Computed values

| Crystal | Symmetry | Functional | Result |
|---|---|---|---|
| Sr₂Au₃Zn | Fmmm | r2SCAN meta-GGA | states at the Fermi level per eV per atom of its element (Sr 4d) 0.59; states at the Fermi level per eV per atom of its element (Au 5d) 0.052; states at the Fermi level per eV per atom of its element (Zn 3d) 0.006 |
| 2H-CuInO₂ | P6₃/mmc | r2SCAN shifted to the HSE06 gap | refractive index at long wavelengths 2.07; electronic permittivity 4.29; refractive index at 589 nm 2.15; birefringence at long wavelengths 0.157; birefringence at 589 nm 0.195; onset of direct absorption at 1 per μm 3.14 eV |
| La₂Ir₃PtGe₄ | P-4m2 | r2SCAN meta-GGA | reflectance (450 nm) 40 %; reflectance (550 nm) 45 %; reflectance (633 nm) 50 %; reflectance (650 nm) 52 % |
| Cu₂Cd₃Cl₈ | C2/m | r2SCAN+rVV10 | electron mass within layers 0.33 m_e; electron density of states mass 0.35 m_e; effective density of conduction states at 300 K 5.1e+18 per cm³; distance to the next conduction band 1.08 eV; hole mass 6.6 m_e; hole mass within layers 4.6 m_e |